First-principles data

Crystal	Symmetry	Theory	Result
RuTe<sub>4</sub>W<sub>2</sub>	No. 1	HSE06	calculated least direct gap 0.79 eV; calculated band gap with spin-orbit coupling 0.32 eV; calculated least direct gap with spin-orbit coupling 0.58 eV
Ba<sub>4</sub>O<sub>12</sub>Re<sub>2</sub>Y	No. 166	HSE06	calculated least direct gap 0.22 eV